Computed values

r2SCAN+rVV10//rev-vdW-DF2 run on NH2NH on PF3-precovered Ru(0001) (2.9 PF3/nm²), slab area 1.02 × 10⁻¹⁴ cm² per cell (remark: the same calculation in rev-vdW-DF2 missed its lab check on clean surfaces) finished: formation energy ΔEf with respect to gaseous NH3 and H2 = -0.09 eV, adsorption energy penalty vs. the clean surface (positive = weaker binding) = -0.15 eV
RPBE//rev-vdW-DF2 run on Ir(CH2CHCHCH2)Cp adsorbed on Ir(111) precovered with 5.6 CO per nm², slab area 1.61 × 10⁻¹⁴ cm² per cell (remark: the same calculation in rev-vdW-DF2 missed its lab check on clean surfaces) finished: formation energy (against Ir(CH2CHCHCH2)Cp(g)) = 0.60 eV, adsorption energy penalty vs. the clean surface (positive = weaker binding) = 0.27 eV
rev-vdW-DF2 run on OH adsorbed on Mo(110) precovered with 7.1 CO per nm², 1.12 nm² cell (remark: this method missed its lab check on clean surfaces) finished: formation energy ΔEf with respect to gaseous H2O and H2 = -1.44 eV, adsorption energy penalty vs. the clean surface (positive = weaker binding) = -0.03 eV
r2SCAN run on O vacancy near the amorphous La2O3/amorphous SiO2 interface, 5.8 Å inside amorphous La2O3 from interface 2, site with 3 bonds to La, EF set at EV of amorphous La2O3, exchange with O2 molecules (remark: one site in one model; not checked against measurements) finished: formation energy of the defect with charge q = +1 = 2.50 eV
optB88-vdW//rev-vdW-DF2 run on RhCl adsorbed on Rh(211) with an P precoverage of 3.7 nm⁻², slab area 1.07 × 10⁻¹⁴ cm² per cell (remark: the same calculation in rev-vdW-DF2 missed its lab check on clean surfaces) finished: formation energy w.r.t. Rh(s) + HCl(g) + H2(g) = -0.79 eV, adsorption energy penalty vs. the clean surface (positive = weaker binding) = 0.41 eV
r2SCAN+rVV10//rev-vdW-DF2 run on CH(ads) on (Al,Ni)-terminated NiAl(110) with Al(CH3)(ads) already present at 5.3 nm⁻², slab area 0.94 × 10⁻¹⁴ cm² per cell (remark: the same calculation in rev-vdW-DF2 missed its lab check on clean surfaces) finished: formation energy ΔEf with respect to gaseous CH4 and H2 = 1.57 eV, adsorption energy penalty vs. the clean surface (positive = weaker binding) = 0.09 eV
HSE06 run on Ga vacancy near the interface between Al2O3 and Ga-terminated GaAs(001), 0.8 Å into the GaAs from interface 1, the upper cation-terminated (001) face of GaAs against Al2O3, at a site bonded to 2 As + 2 O, Fermi level at the VBM of GaAs, against α-Ga (remark: one site in one model; a hybrid's energy for a metal is a doubtful reference; not checked against measurements) finished: formation energy of the defect with charge q = 0 = 3.64 eV, formation energy of the defect with charge q = -1 = 3.55 eV, formation energy of the defect with charge q = -2 = 4.78 eV, formation energy of the defect with charge q = -3 = 6.06 eV
optB88-vdW//rev-vdW-DF2 run on HfH(NH2)F adsorbed on Hf/N-terminated HfN(100) (remark: the same calculation in rev-vdW-DF2 missed its lab check) finished: E_f (vs. Hf(s), HF(g), NH3(g), H2(g)) = -4.29 eV